At the r2SCAN with half a core hole level, an O atom (neighbours Ga at 1.87 Å (which has 4 O), Zn at 1.99 Å (4 O), Zn at 2.07 Å (4 O), Zn at 2.15 Å (6 O)) in melt-quenched amorphous InGaZnO4 (quench rate 270 K/ps) (defect-free, melt-quenched sample 4, broadened by 1 eV, energy scale aligned to the experimental peak of ZnO) (remark: not checked against measurements; a learned potential made the glass) shows an O K-edge absorption cross section at the 1st of 3 peaks of 1.07 Mb, an absolute height of the 2nd of 3 peaks in the oxygen K-edge absorption spectrum of 1.48 Mb and a maximum cross-section of the 3rd of 3 peaks in the O K-edge absorption spectrum of 0.40 Mb.